Calculated properties

We ran r2SCAN+rVV10 on a free-standing (10-10) film of 6 cation layers cut from wurtzite (P63mc) ZnO (2×1 cell, bare, doped with 1 Ga for Zn and 1 N for O per 34 Å² cell, dopants in the second cation layer) (remark: not checked against measurements) and found that its shortest interatomic distance between Ga and N is 1.86 Å and its average change in bond vectors far from the dopants is 0.01 Å.